Simulation summary

the gas-phase reaction AlMe2(OSiH3) → AlMe2 + OSiH3 was studied in a collision-limit estimate on ωB97M(2)//PBE0-D3(BJ) (remark: not checked against measurements), where its upper limit of log10 k∞ (k∞ in s⁻¹) at 200 °C equals -46.5, its upper limit of log10 k∞ (k∞ in s⁻¹) at 300 °C equals -35.3 and its upper limit of log10 k∞ (k∞ in s⁻¹) at 400 °C equals -27.4. Within a collision-limit estimate on r2SCAN-D4//PBE0-D3(BJ), the gas-phase reaction BCl2(OSiH3) → BCl2 + OSiH3 (remark: not checked against measurements) is found to have an upper limit of log10 k∞ (k∞ in s⁻¹) at 200 °C of -45.8, an upper limit of log10 k∞ (k∞ in s⁻¹) at 300 °C of -34.5 and an upper limit of log10 k∞ (k∞ in s⁻¹) at 400 °C of -26.6.